Computed values

With diffusion Monte Carlo on cohesion (with LDA's fixed nodes), we obtain for SrCaO2 (P4/mmm) a cohesive energy by diffusion Monte Carlo of 5.30 eV per atom. With DFT (r2SCAN), we obtain for La3SbTe2 (Immm) a density of 6.35 g/cm³, an energy above competing phases of -2 meV/atom, a cohesive energy of 4.91 eV/atom and a states at Fermi level of 0.54 per eV per atom. Calculations on AuPO4 (C2/c) with DFT (r2SCAN) yield a calculated band gap of 2.24 eV. With the Bethe-Salpeter equation (on r2SCAN's bands), we obtain for NaPF6 (Fm-3m) (gap: G0W0) a height of the first bright exciton above the lowest singlet of 1259 meV, a separation of the lowest singlet from the first that isn't dark of 1259 meV, a total oscillator strength of the first bright exciton of 6.98 per nm³, a best-polarised oscillator strength of the first bright exciton of 7.0 per nm³ and a height of the lowest singlet exciton above the lowest triplet of 479.1 meV. Calculations on CaK2P2O6 (C2/m) with DFT (r2SCAN) yield a bulk modulus of 63 GPa. Calculations on the (120) surface of NbMoC (Fdd2) with DFT (r2SCAN) yield a surface energy of 2.79 J/m2. With r2SCAN with spin-orbit coupling in second variation, we obtain for RhNi4 (I4/mmm) an orbital moment of the most magnetic atom in r2SCAN of 0.055 μB. Calculations on the (20-21) surface of GaNb4C2 (P6_3/mmc) with DFT (r2SCAN) yield a surface energy of 2.32 J/m2.